Simulation summary

NiCoFe2 (0 1 0) surface in No. 8, 3.8 Å slab
functional: r2SCAN+rVV10
magnetic moment: 2.2 μ_B/atom

In2PAs in No. 122
functional: DFT-PBE
remark: doubtful
Voigt–Reuss–Hill shear modulus: 26.31 GPa
VRH-averaged elastic modulus E: 67.82 GPa
C11: 76.95 GPa
C12: 41.63 GPa
C13: 42.02 GPa
C33: 76.88 GPa

AlGa2As3 in No. 8, neutral Al-on-Ga antisite (Al_Ga), cell size N_atoms = 30
functional: DFT (r2SCAN)
average outward relaxation of the first-neighbor shell around the defect: -0.002 angstrom
maximum change in position of a host atom: 0.003 angstrom

orthorhombic GeS
functional: optB86b-vdW
remark: doubtful: it includes the strain energy of another functional's geometry
formation energy: -0.4 eV atom⁻¹
expt.: formation enthalpy = -69 kJ/mol (298 K)

Zn3MgO4 (11-20) surface in No. 156, 4.9 Å slab
functional: DFT-PBEsol
VBM depth below vacuum: 5.8 eV

Ge3Si3N8 in P-6, neutral Ge vacancy, 28-atom cell
functional: DFT (r2SCAN)
net spin magnetization integrated over the cell: 4 μB

WC-type TaC (11-20) surface in No. 187, 9.2 Å slab
functional: DFT-PBEsol
mean density of states in a window of roughly ±0.2 eV centred on EF: 0.551 states/eV per atom

Sc3GaO6 in No. 148, neutral vacancy on the Ga sublattice (V_Ga), cell size N_atoms = 40
functional: DFT (r2SCAN)
net spin magnetization integrated over the cell: 3 μB
largest atomic spin magnetic moment: 0.385 μB

hexagonal Laves phase Al2Zr, neutral Al-on-Zr antisite (Al_Zr), 36-atom supercell, Al-rich conditions
functional: PET-MAD-S 1.6 (machine-learned potential)
ΔEf: 0.2 eV

Sc2Ge2Se5 in No. 164, sheet, 1-layer-thick film
functional: hybrid DFT (HSE06)
electron affinity: 5.0 eV

Hf2CN in No. 166
functional: DFT-PBE
mean density of states in a window of roughly ±0.4 eV centred on EF: 0.213 states/eV per atom

CuPt-ordered GaInAs2, Cd on the Ga site (Cd_Ga), 1-in-7 replacement
functional: DFT-PBEsol
substitutional energy: 0.8 eV

Ge2SiC in No. 156
functional: DFT-PBE
mean density of states in a window of roughly ±0.4 eV centred on EF: 0.153 states/eV per atom

vacancy-ordered double perovskite WCs2Cl6 (1 1 1) surface in No. 225, 18.3 Å slab
functional: DFT (r2SCAN)
E_vac − EF: 3.9 eV

Zn2CdMg3O6 in No. 156, neutral Cd-on-Zn antisite (Cd_Zn) (site 1 of 2), cell size N_atoms = 36
functional: HSE06+D3(BJ)
theoretical largest energy gap near the Fermi level: 2.392 eV
theoretical E_gap (HOMO-LUMO): 2.392 eV

rock-salt BaS (1 1 0) surface, 8.9 Å slab
functional: DFT (LDA)
specific surface energy: 0.8 J/m2